Relaxed structures from a DFT study of Rh(CH2CHCH2)(CO)2 adsorbed on Rh(111) precovered with 2.0 CH2CHCH2 per nm²

They can include metastable forms and reference structures, such as a clean host or a free molecule. Learned potentials proposed many of the starting structures, and made any amorphous part.

A slab (C11H15O2Rh65), relaxed in rev-vdW-DF2 with the first 32 atoms held:
93
Lattice="10.7803 0 0 -5.3901 9.336 0 0 0 25" pbc="T T F"
Rh 0 1.556 6
Rh 2.695 1.556 6
Rh 5.39 1.556 6
Rh 8.085 1.556 6
Rh -1.347 3.89 6
Rh 1.347 3.89 6
Rh 4.043 3.89 6
Rh 6.738 3.89 6
Rh -2.695 6.224 6
Rh 0 6.224 6
Rh 2.695 6.224 6
Rh 5.39 6.224 6
Rh -4.043 8.558 6
Rh -1.348 8.558 6
Rh 1.348 8.558 6
Rh 4.043 8.558 6
Rh 1.347 0.778 8.2
Rh 4.043 0.778 8.2
Rh 6.738 0.778 8.2
Rh 9.433 0.778 8.2
Rh 0 3.112 8.2
Rh 2.695 3.112 8.2
Rh 5.39 3.112 8.2
Rh 8.085 3.112 8.2
Rh -1.347 5.446 8.2
Rh 1.347 5.446 8.2
Rh 4.043 5.446 8.2
Rh 6.738 5.446 8.2
Rh -2.695 7.78 8.2
Rh 0 7.78 8.2
Rh 2.695 7.78 8.2
Rh 5.39 7.78 8.2
Rh 1.343 2.338 10.346
Rh 8.083 0.016 10.371
Rh 4.034 2.347 10.369
Rh 6.741 2.339 10.367
Rh 9.415 2.339 10.383
Rh -2.702 4.681 10.408
Rh -0.018 4.664 10.371
Rh 2.692 4.676 10.383
Rh 5.392 4.665 10.368
Rh -1.365 6.992 10.375
Rh 1.351 6.985 10.393
Rh 4.032 6.999 10.366
Rh 6.725 7 10.392
Rh -2.706 9.328 10.364
Rh -0.011 9.328 10.352
Rh 5.389 9.327 10.377
Rh 5.357 1.545 12.508
Rh 0.008 1.555 12.507
Rh 2.681 1.568 12.513
Rh 1.324 3.88 12.502
Rh 6.689 3.877 12.509
Rh -0.018 6.211 12.531
Rh 5.36 6.228 12.506
Rh -1.319 8.577 12.494
Rh 1.317 8.562 12.507
Rh 4.002 8.559 12.5
Rh -1.322 3.856 12.638
Rh 4.016 3.871 12.635
Rh 8.045 1.54 12.693
Rh 2.671 6.231 12.718
Rh -4.095 8.594 12.725
Rh -2.713 6.189 12.764
C -3.122 6.052 14.644
C -4.401 8.679 14.628
C 8.192 2.511 14.715
C -1.329 3.243 14.674
C 3.824 4.172 14.714
C 3.647 5.615 14.721
Rh -2.455 8.002 14.748
C 8.085 1.096 14.795
C 2.393 6.279 14.832
H -0.443 2.631 14.904
H 7.294 3.107 14.92
H 4.551 6.219 14.882
H 8.972 0.511 15.054
H 7.133 0.669 15.127
H 2.955 3.594 15.06
H 4.771 3.827 15.15
H 1.514 5.687 15.112
H -1.321 4.197 15.214
H 2.387 7.312 15.193
O 7.203 5.414 15.535
O 5.625 8.876 15.522
H 4.228 0.754 15.605
H -0.041 7.823 15.7
C 3.389 0.295 16.14
C -0.934 7.463 16.222
H 2.587 0.97 16.444
H -0.893 6.439 16.596
C -1.829 8.392 16.799
H -2.546 8.069 17.56

A slab (C11H15O2Rh65), relaxed in rev-vdW-DF2 with the first 32 atoms held:
93
Lattice="10.7803 0 0 -5.3901 9.336 0 0 0 25" pbc="T T F"
Rh 0 1.556 6
Rh 2.695 1.556 6
Rh 5.39 1.556 6
Rh 8.085 1.556 6
Rh -1.347 3.89 6
Rh 1.347 3.89 6
Rh 4.043 3.89 6
Rh 6.738 3.89 6
Rh -2.695 6.224 6
Rh 0 6.224 6
Rh 2.695 6.224 6
Rh 5.39 6.224 6
Rh -4.043 8.558 6
Rh -1.348 8.558 6
Rh 1.348 8.558 6
Rh 4.043 8.558 6
Rh 1.347 0.778 8.2
Rh 4.043 0.778 8.2
Rh 6.738 0.778 8.2
Rh 9.433 0.778 8.2
Rh 0 3.112 8.2
Rh 2.695 3.112 8.2
Rh 5.39 3.112 8.2
Rh 8.085 3.112 8.2
Rh -1.347 5.446 8.2
Rh 1.347 5.446 8.2
Rh 4.043 5.446 8.2
Rh 6.738 5.446 8.2
Rh -2.695 7.78 8.2
Rh 0 7.78 8.2
Rh 2.695 7.78 8.2
Rh 5.39 7.78 8.2
Rh 4.038 2.339 10.344
Rh -0.004 0.017 10.371
Rh -1.345 2.338 10.367
Rh 1.33 2.338 10.38
Rh 6.728 2.346 10.369
Rh -2.693 4.665 10.367
Rh -0.007 4.681 10.406
Rh 2.677 4.664 10.37
Rh 5.388 4.677 10.383
Rh -1.36 7.001 10.39
Rh 1.331 6.993 10.374
Rh 4.045 6.986 10.392
Rh 6.726 7 10.365
Rh -2.695 9.327 10.377
Rh -0.01 9.329 10.365
Rh 2.678 9.326 10.366
Rh 8.054 1.547 12.51
Rh 2.702 1.558 12.504
Rh 5.376 1.574 12.511
Rh -1.398 3.874 12.508
Rh 4.021 3.881 12.501
Rh -2.73 6.229 12.503
Rh 2.68 6.209 12.529
Rh -4.085 8.561 12.501
Rh 1.37 8.571 12.51
Rh 4.013 8.565 12.508
Rh 1.375 3.859 12.633
Rh 6.713 3.874 12.637
Rh -0.033 1.543 12.697
Rh 5.366 6.234 12.721
Rh -1.399 8.595 12.731
Rh -0.023 6.185 12.754
C -0.457 6.037 14.603
C -1.69 8.762 14.603
C 0.135 2.542 14.72
C 1.38 3.296 14.679
C 6.522 4.203 14.712
C 6.323 5.645 14.722
C 0.058 1.125 14.799
C 5.055 6.281 14.83
Rh 0.265 8.003 14.762
H 2.276 2.702 14.916
H -0.776 3.117 14.928
H -3.565 6.264 14.894
H 0.959 0.559 15.053
H 9.903 0.683 15.149
H 5.658 3.619 15.062
H 4.192 5.66 15.096
H 7.472 3.872 15.151
H 1.367 4.253 15.214
H 5.016 7.311 15.196
O -0.941 5.447 15.511
O -2.388 8.977 15.537
H 2.683 9.023 15.522
H 6.186 1.28 15.791
H 2.388 6.625 16.114
C 1.792 8.711 16.077
C 6.089 0.267 16.187
C 1.601 7.339 16.359
H 5.324 0.121 16.954
H 0.887 7.02 17.125

A slab (C11H15O2Rh65), relaxed in rev-vdW-DF2 with the first 32 atoms held:
93
Lattice="10.7803 0 0 -5.3901 9.336 0 0 0 25" pbc="T T F"
Rh 0 1.556 6
Rh 2.695 1.556 6
Rh 5.39 1.556 6
Rh 8.085 1.556 6
Rh -1.347 3.89 6
Rh 1.347 3.89 6
Rh 4.043 3.89 6
Rh 6.738 3.89 6
Rh -2.695 6.224 6
Rh 0 6.224 6
Rh 2.695 6.224 6
Rh 5.39 6.224 6
Rh -4.043 8.558 6
Rh -1.348 8.558 6
Rh 1.348 8.558 6
Rh 4.043 8.558 6
Rh 1.347 0.778 8.2
Rh 4.043 0.778 8.2
Rh 6.738 0.778 8.2
Rh 9.433 0.778 8.2
Rh 0 3.112 8.2
Rh 2.695 3.112 8.2
Rh 5.39 3.112 8.2
Rh 8.085 3.112 8.2
Rh -1.347 5.446 8.2
Rh 1.347 5.446 8.2
Rh 4.043 5.446 8.2
Rh 6.738 5.446 8.2
Rh -2.695 7.78 8.2
Rh 0 7.78 8.2
Rh 2.695 7.78 8.2
Rh 5.39 7.78 8.2
Rh -0.008 9.332 10.348
Rh 2.68 0.014 10.377
Rh 8.086 0.002 10.383
Rh 1.332 2.333 10.387
Rh 4.023 2.335 10.367
Rh 6.738 2.327 10.375
Rh 9.427 2.337 10.361
Rh -2.69 4.678 10.371
Rh 0.003 4.664 10.403
Rh 2.676 4.666 10.374
Rh 5.371 4.662 10.367
Rh -4.033 6.997 10.377
Rh -1.355 6.991 10.379
Rh 1.335 6.996 10.367
Rh 4.026 7.02 10.395
Rh 5.378 9.329 10.363
Rh -0.028 1.537 12.499
Rh 5.389 1.545 12.52
Rh -1.392 3.876 12.506
Rh 4.063 3.91 12.511
Rh 6.714 3.888 12.507
Rh 2.666 6.23 12.526
Rh 5.37 6.211 12.512
Rh -4.075 8.544 12.498
Rh -1.355 8.573 12.492
Rh 1.311 8.557 12.5
Rh 8.052 1.56 12.638
Rh -0.019 6.255 12.644
Rh 2.697 1.509 12.726
Rh 1.287 3.895 12.747
Rh -2.727 6.223 12.723
Rh 4.026 8.544 12.715
C 2.619 1.206 14.603
C 0.925 3.582 14.588
C 9.366 0.358 14.724
C 8.225 1.259 14.717
C -0.439 6.601 14.699
C -1.88 6.84 14.711
Rh 2.99 3.264 14.76
C -2.857 5.815 14.826
C 3.885 8.278 14.827
H -0.428 0.812 14.894
H -2.216 7.864 14.902
H 0.15 7.472 15.018
H 7.284 0.811 15.069
H -2.532 4.796 15.065
H 2.913 7.845 15.091
H 8.424 2.246 15.153
H -0.129 5.683 15.205
H 6.935 6.086 15.207
H 4.754 7.726 15.197
O 2.392 0.508 15.535
O 0.165 3.435 15.489
H 5.109 4.809 15.534
H 5.486 2.373 15.836
C 4.371 4.216 16.084
H 2.893 5.807 16.077
C 4.564 2.82 16.212
C 3.094 4.768 16.34
H 4.027 2.249 16.974
H 2.438 4.332 17.099

A slab (C11H15O2Rh65), relaxed in rev-vdW-DF2 with the first 32 atoms held:
93
Lattice="10.7803 0 0 -5.3901 9.336 0 0 0 25" pbc="T T F"
Rh 0 1.556 6
Rh 2.695 1.556 6
Rh 5.39 1.556 6
Rh 8.085 1.556 6
Rh -1.347 3.89 6
Rh 1.347 3.89 6
Rh 4.043 3.89 6
Rh 6.738 3.89 6
Rh -2.695 6.224 6
Rh 0 6.224 6
Rh 2.695 6.224 6
Rh 5.39 6.224 6
Rh -4.043 8.558 6
Rh -1.348 8.558 6
Rh 1.348 8.558 6
Rh 4.043 8.558 6
Rh 1.347 0.778 8.2
Rh 4.043 0.778 8.2
Rh 6.738 0.778 8.2
Rh 9.433 0.778 8.2
Rh 0 3.112 8.2
Rh 2.695 3.112 8.2
Rh 5.39 3.112 8.2
Rh 8.085 3.112 8.2
Rh -1.347 5.446 8.2
Rh 1.347 5.446 8.2
Rh 4.043 5.446 8.2
Rh 6.738 5.446 8.2
Rh -2.695 7.78 8.2
Rh 0 7.78 8.2
Rh 2.695 7.78 8.2
Rh 5.39 7.78 8.2
Rh -0.004 4.665 10.345
Rh -1.36 7.001 10.346
Rh 2.686 0.007 10.378
Rh 5.398 0.001 10.371
Rh 8.077 0.02 10.417
Rh 1.348 2.328 10.365
Rh 4.029 2.321 10.392
Rh 6.734 2.333 10.391
Rh 9.426 2.318 10.375
Rh 2.698 4.685 10.369
Rh 5.393 4.658 10.376
Rh 8.068 4.658 10.363
Rh 1.355 7.017 10.379
Rh 4.028 7.003 10.374
Rh 6.73 7.012 10.372
Rh 5.379 9.327 10.37
Rh 5.372 1.527 12.522
Rh -0.008 1.568 12.514
Rh -1.315 3.908 12.481
Rh 1.329 3.898 12.493
Rh 4.003 3.882 12.507
Rh -2.706 6.222 12.522
Rh -0.04 6.197 12.5
Rh 5.39 6.236 12.511
Rh -1.354 8.534 12.498
Rh 4.058 8.549 12.516
Rh -4.037 8.541 12.626
Rh 1.296 8.53 12.635
Rh 2.691 1.55 12.705
Rh 6.664 3.904 12.712
Rh 2.7 6.205 12.697
Rh 8.108 1.539 12.806
C 6.261 3.801 14.598
C 1.188 7.856 14.649
C 1.725 0.954 14.705
C 8.356 1.433 14.722
Rh 8.303 3.504 14.745
C 2.458 7.149 14.725
C -3.866 8.849 14.706
H 0.823 1.571 14.837
C 2.984 1.605 14.823
C 2.593 5.735 14.789
H 0.307 7.216 14.83
H 1.7 5.136 15.002
H 3.336 7.758 14.969
H 3.857 1.006 15.105
H -3.01 8.263 15.068
H -4.822 8.518 15.134
H 3.019 2.641 15.171
H 3.53 5.307 15.154
H 1.129 8.796 15.209
O 5.456 3.836 15.468
O 8.521 0.711 15.648
H -0.065 3.998 15.642
H -1.734 5.871 15.595
C -2.421 5.204 16.13
C -0.815 3.407 16.18
H 7.412 5.642 16.445
H -0.494 2.433 16.55
C -1.916 4.055 16.78
H 8.28 3.553 17.555

A slab (C6H10Rh64), relaxed in rev-vdW-DF2 with the first 32 atoms held:
80
Lattice="10.7803 0 0 -5.3901 9.336 0 0 0 25" pbc="T T F"
Rh 0 1.556 6
Rh 2.695 1.556 6
Rh 5.39 1.556 6
Rh 8.085 1.556 6
Rh -1.347 3.89 6
Rh 1.347 3.89 6
Rh 4.043 3.89 6
Rh 6.738 3.89 6
Rh -2.695 6.224 6
Rh 0 6.224 6
Rh 2.695 6.224 6
Rh 5.39 6.224 6
Rh -4.043 8.558 6
Rh -1.348 8.558 6
Rh 1.348 8.558 6
Rh 4.043 8.558 6
Rh 1.347 0.778 8.2
Rh 4.043 0.778 8.2
Rh 6.738 0.778 8.2
Rh 9.433 0.778 8.2
Rh 0 3.112 8.2
Rh 2.695 3.112 8.2
Rh 5.39 3.112 8.2
Rh 8.085 3.112 8.2
Rh -1.347 5.446 8.2
Rh 1.347 5.446 8.2
Rh 4.043 5.446 8.2
Rh 6.738 5.446 8.2
Rh -2.695 7.78 8.2
Rh 0 7.78 8.2
Rh 2.695 7.78 8.2
Rh 5.39 7.78 8.2
Rh -0.005 0.023 10.387
Rh 2.68 0.003 10.356
Rh 5.387 0.007 10.356
Rh 8.085 0.002 10.362
Rh -1.348 2.336 10.372
Rh 1.331 2.342 10.386
Rh 4.036 2.345 10.354
Rh 6.736 2.354 10.373
Rh -0.005 4.662 10.371
Rh 2.685 4.663 10.376
Rh 5.389 4.68 10.387
Rh 8.082 4.659 10.375
Rh -1.362 6.993 10.367
Rh 1.348 6.999 10.361
Rh 4.056 6.995 10.391
Rh 6.72 7.001 10.375
Rh 2.718 1.538 12.515
Rh 5.378 1.548 12.516
Rh 8.054 1.549 12.517
Rh -1.386 3.904 12.522
Rh 4.014 3.876 12.509
Rh -2.681 6.249 12.517
Rh -0.011 6.244 12.523
Rh 2.661 6.235 12.522
Rh -4.04 8.569 12.514
Rh -1.348 8.561 12.524
Rh 1.333 8.563 12.526
Rh 4.017 8.571 12.52
Rh 1.354 3.895 12.623
Rh 6.71 3.879 12.634
Rh -0.011 1.552 12.701
Rh 5.368 6.24 12.713
C 0.008 2.727 14.694
C 1.173 3.595 14.704
C 6.473 4.199 14.706
C 6.296 5.643 14.715
C 0.045 1.31 14.823
H -0.969 3.218 14.823
C 5.041 6.306 14.823
H -3.579 6.248 14.874
H 5.602 3.621 15.045
H 0.988 0.841 15.125
H 2.099 3.127 15.065
H 1.004 4.596 15.123
H 4.16 5.714 15.097
H 9.922 0.794 15.164
H 7.41 3.845 15.153
H 5.022 7.341 15.174
